Calculated properties

Compound & Space group & Case & Theory & Remark & Result & lab value \\
\hline
amorphous In-Ga-Zn oxide (In:Ga:Zn = 2:1:2) & - & O atom (bonded to 2 In, 1 Ga and 1 Zn; 3.77 Å from the defect) at an O vacancy (charge 0; the missing O was bonded to 1 In and 2 Ga; nearest metals Ga at 1.2 Å, In at 1.9 Å, Ga at 2.1 Å, Ga at 3.3 Å and Zn at 3.4 Å) & r2SCAN & such values missed their lab check; a learned potential made the glass; it may ionize in a larger cell & quadrupole coupling C_Q of ¹⁷O 3.54 MHz; field-gradient asymmetry η 0.34 & - \\
β-Ga2O3 & C2/m & pair made of F substituting for O and C substituting for O (F_O–C_O), charge +1, on the O site with 3 Ga at 1.84 to 1.94 Å, atom: F with 3 Ga at 1.91 to 2.26 Å, part of the defect & r²SCAN ΔSCF & such values missed their lab check, which had only other elements & core-level F 1s binding-energy shift (relative to F on O's site at charge +1) -0.19 eV; initial-state part of the F 1s shift (relative to F on O's site at charge +1) -0.15 eV; final-state (screening) part of the F 1s shift (relative to F on O's site at charge +1) -0.04 eV & - \\
pristine Si(100) in the p(2×2) asymmetric-dimer structure & - & recoil ejection of Si from the surface, kick along the outward normal to the Si atom, which has 3 Si-Si bonds to the surface and is outermost, 1.18 nm² cell at 0 K & r2SCAN & this method missed its lab check on differences between elements' cohesive energies & frozen-atom removal energy (to take neutral Si far away with every atom frozen) 6.34 eV & - \\
gas-phase dissociative ionization e⁻ + Zn(OMe)2 → Zn(OMe) + OCH3⁺ (rearranged) + 2 e⁻ & - & - & CCSD(T)//ωB97X-D3(BJ) & not checked against measurements & thermochemical threshold energy at 0 K 10.86 eV & - \\
Ti2CN & I41/amd & Si substituting for C (Si_C), ordered alloy & PBEsol on r²SCAN geometries & not checked against measurements & solution energy (against bulk Si and diamond) 4.19 eV & - \\
reaction SiF* + H* → HF* + Si* on Si/Ti-terminated Ti5Si3(0001) & - & - & r²SCAN+rVV10//rev-vdW-DF2 & not checked against measurements; run without spin, with rev-vdW-DF2's change with spin added; the program warned about an electronic state & reaction energy (each species adsorbed separately) 2.27 eV & - \\
reaction CH2OH(a) → CHOH(a) + H(a) on δ-Ni2Si(100), Ni termination, b < a < c axis convention & - & - & r²SCAN+rVV10//rev-vdW-DF2 & the same calculation in rev-vdW-DF2 missed its lab check & activation barrier from the adsorbed reactant 0.62 eV & - \\
scission of surface-bound RhCl(CO)2 into surface-bound RhCl(CO) and CO on Rh(111) predosed with O to 9.9 atoms/nm² & - & simulation cell of 1.01 nm² in the surface plane & RPBE//rev-vdW-DF2 & the layer rearranges into a higher form than its reference, and a lower one may exist; the search may have missed a lower arrangement of the layer; the barrier may be far too high, as the top wasn't joined to the reactant; no saddle, as the path falls straight to the products & energy of the proposed path's top above the adsorbed reactant 1.41 eV; energy of the proposed path's top relative to the gas-phase reactant 0.98 eV & - \\
SiHCl2(ads) → SiHCl(ads) + Cl(ads) on Si-terminated NiSi2(111) & - & - & harmonic transition-state theory on rev-vdW-DF2 & this method missed its lab check on barriers & log10 of the forward rate constant in s⁻¹ (200 °C) 4.9; log10 of the forward rate constant in s⁻¹ (300 °C) 6.2; log10 of the forward rate constant in s⁻¹ (400 °C) 7.1; log10 of the backward rate constant in s⁻¹ (300 °C, per site at unit coverages) 5.6 & - \\
tetragonal SrTiO3 & - & Ti vacancy (V_Ti), charge -3, spin 1/2, about C1 symmetry, nucleus: Sr with 12 O at 2.60 to 3.05 Å, 3.05 Å from the atom with the most spin, mean of 2 alike & DD-PBE0 on HSE06 geometries & this charge is never the stable one; some of the distortion may be the host's own; the isotropic part lacks core polarization & isotropic ⁸⁷Sr hyperfine coupling a 0.84 MHz; axial ⁸⁷Sr hyperfine coupling b (A∥ = a + 2b) -0.17 MHz & - \\
hydroxylated monoclinic HfO2(-111), with 2.3 terminal OH and 2.3 bridging OH per nm² & - & band of the O-H stretch of OH bonded to Hf (one mode per cell) at the reacting site before the step O-H* + HfBr4 → O-HfBr3* + HBr, 1.3 nm² cell & rev-vdW-DF2 & - & mean length of the stretching bonds 0.972 Å & - \\
aqueous hydrolysis of the Si-N bond of Si(OH)3-N(SiH3)2 (Si3N4 cluster model) assisted by ethylenediamine (EDA) & - & 3 additional explicit water molecules, 1 M etchant, associative mechanism & r²SCAN-D4/SMD//B3LYP-D4 & this method missed its lab check; ωB97M-V's Si-N barriers are far below those from measured etch rates & Gibbs energy barrier at 25 °C (largest rise from the reactants or any minimum reached first) 59.3 kJ/mol; log10 of the Eyring rate per bond in s⁻¹ (25 °C, 1 mol/L of etchant) 2.4 & - \\
MoSi2(100) slab & I4/mmm & axes: 3.2 × 3.2 × 7.9 Å & r²SCAN+rVV10//rev-vdW-DF2 & not checked against measurements & work function 4.90 eV & MoSi2 (I4/mmm): work function = 4.73 eV \\
aqueous conversion of [Hf(H2PO2)(OH)3(H2O)2] (distorted octahedral, singlet, ligand bound by 1 O) to [Hf(H2PO2)(OH)3(H2O)3] (pentagonal bipyramidal, singlet, ligand bound by 1 O) & - & balanced by liquid water; ligand, in any protonation state: hypophosphite & ωB97M-V/SMD//B3LYP-D4 with no outer waters & not checked against measurements & standard Gibbs energy change at 25 °C 26.1 kJ/mol & - \\
AlBr3 adsorbed on Al-terminated Al3Ti(110) & - & - & detailed balance with unit sticking on RPBE//rev-vdW-DF2 & the same calculation in rev-vdW-DF2 missed its lab check on binding energies & log10 of the desorption rate constant in s⁻¹ (200 °C) 3.9; log10 of the desorption rate constant in s⁻¹ (300 °C) 6.1; log10 of the desorption rate constant in s⁻¹ (400 °C) 7.6 & - \\
substitutional nitrogen impurity (N_O) in amorphous InGaZnO4 & - & at an O site originally bonded to Ga at 1.93 Å, Zn at 1.95 Å, Ga at 1.97 Å & HSE06 & a learned potential made the glass; not checked against measurements, and a related check on crystals missed; a single hole may be bound too weakly; one site in one model; includes a lasting rearrangement of the glass & effective correlation energy U 0.64 eV & - \\
an isolated pair of neutral Li and Zn atoms & - & lowest electronic state found, classical scattering by the repulsive part of the potential, Li striking Zn at rest, by laboratory energy & scalar-relativistic r²SCAN & not checked against measurements & nuclear stopping cross section (at 111 eV) 30.2 eV Å²; nuclear stopping cross section (at 332 eV) 45.6 eV Å²; nuclear stopping cross section (at 1106 eV) 60.5 eV Å²; nuclear stopping cross section (at 3318 eV) 70.0 eV Å² & - \\
4H-SiC & - & silicon divacancy (V_Si–V_Si), Si(h)–Si(h) pair, M = 6 μB (q = -2), M = 5 μB (q = -3), metastable at q = -2 & HSE06 + one-dimensional multiphonon theory & the same atoms are lower as another defect; the spin is unsure; the pair isn't bound at some charges; other routes probably dominate; such values missed their lab check badly, and real capture can be far faster & direct multiphonon capture cross-section at 300 K (electron capture at charge -2) 2.7e-24 cm²; direct multiphonon capture cross-section at 450 K (electron capture at charge -2) 1.6e-23 cm²; direct multiphonon capture coefficient at 300 K (electron capture at charge -2) 5.3e-17 cm³/s; activation energy of the capture cross-section near 300 K (electron capture at charge -2) 0.11 eV & - \\
short-circuited Pt(001)/PbTiO3(001)/Pt(001) capacitor with a tetragonal P4mm film & - & single-domain TiO2-terminated slab at -1% biaxial misfit strain, 17 cation layers thick, fcc Pt constrained to the slab's in-plane lattice, abrupt contacts & PBEsol with a finer k-mesh on r²SCAN+rVV10 geometries & the same calculation in r2SCAN+rVV10 missed its lab check; includes any change in the interface's bonding & change in the electron barrier on polarization switching (pointing away from the electrode minus toward it) 0.08 eV & - \\
fluorinated bixbyite Y2O3(111) surface with 3.1 bridging F/nm² & - & etch step HBr(g) → Br (on 3 Y) + H (on 1 O) (HBr splitting its H-Br bond, starting over Y and O), periodic slab with a lateral area of 1.94 nm² & HSE06-D3(BJ)//r²SCAN+rVV10 & not checked against measurements & reaction energy (from the separated reactants to the product) -3.00 eV & - \\
polar orthorhombic (space group No. 29) Hf0.5Zr0.5O2 co-substituted with Y (12.5% of cation sites) and Ti (6.25% of cation sites) plus compensating O-site vacancies (3.12% of O sites) & - & zero external stress, random alloy modelled by one Hf13Zr13Y4Ti2O62 SQS & r²SCAN+rVV10 & - & density 7.603 g/cm³; effective polar phonon frequency 289 cm-1 & - \\
a-In-Zn-O (cation ratio In:Zn = 1:1) & - & O atom (bonded to 2 In and 2 Zn at 1.94 to 2.24 Å), melt-quench model no. 1, without defects & r²SCAN with semicore states & such values missed their lab check; a learned potential made the glass & quadrupole coupling C_Q of ¹⁷O 1.80 MHz & - \\
gaseous BClI2 & - & name: chlorodiiodoborane & PBE0-D3(BJ)//ωB97X-D3(BJ) & - & vertical ionization energy 9.29 eV & - \\
Hf0.5Zr0.5O2 with the monoclinic P21/c structure, Fe acceptors on 12.5% of the cation sublattice, O-site vacancies (3.12%) providing charge compensation & - & zero external stress, random alloy modelled by one Hf14Zr14Fe4O62 SQS & r²SCAN+rVV10 & - & monoclinic angle 99.2 degrees; volume per cation site 34.38 Å³; net spin moment of the cell (from a start with parallel spins) 20 μB & - \\